Q: What does GGA-PBEsol give for a MnFe2Ni(110) slab (P4mm) (d_slab = 5.2 Å)?
A: The maximum site-projected spin moment is 3.628 Bohr magnetons.

Q: What does GGA-PBEsol give for the (11-20) surface of KCrO2 (P63/mmc) (7.6 Å film) (remark: not the ground state)?
A: The electron affinity is 1.33 eV.

Q: What does r2SCAN+D4+SOC give for a neutral Au-on-In antisite (site 1 of 2) in AuAg15In4 (P4/mmm) (40-atom cell)?
A: The density of states N(E) averaged over approximately EF ± 0.4 eV is 0.285 states/eV per atom.

Task: estimate the HSE result for VIn2AlO6 (R3).
Answer: computed energy gap between occupied and unoccupied states 2.363 eV and maximum site-projected spin moment 1.654 Bohr magnetons